Simulation summary

DFT (r2SCAN) run on Ti2CrN3 [C2/m, no. 12] finished: shear modulus G = 185 GPa, modulus of elasticity = 455 GPa
DFT (r2SCAN) run on Co3KO6 [Cmcm, no. 63] finished: formation enthalpy = -1.38 eV atom⁻¹
DFT (r2SCAN) run on SnMg3Li2P4 [P-42m, no. 111] finished: compression modulus = 56 GPa
DFT (r2SCAN) run on PdZn3 [I4/mmm] finished: atomic volume = 13.9 Å³ per atom
DFT (r2SCAN) run on AlMo6Si [Pm-3, no. 200] finished: magnetization M = 0.00 μB/atom
DFT (r2SCAN) run on Al12Co8Ge3Si [R-3m, no. 166] finished: calculated band-gap energy = 0.00 eV
DFT (r2SCAN) run on Cu2WO4 [Cmc21], (100) surface, on: cation finished: CO adsorption energy at a metal or metalloid cation site = -1.30 eV
DFT (r2SCAN) run on Ir2Ru3V [Cmcm, no. 63], (1 1 0) facet finished: WF = 4.85 eV